Crystal	Symmetry	Case	Method	Theoretical bandgap of the PV cell absorber [eV]
tetragonal Cd2OS	I-42d	-	HSE06, with r2SCAN's spin-orbit correction	1.32
AuInSe2	Fdd2	light: 520, lifetime: 1, gap: HSE06, bands: semilocal	HSE06, with r2SCAN's spin-orbit correction	1.96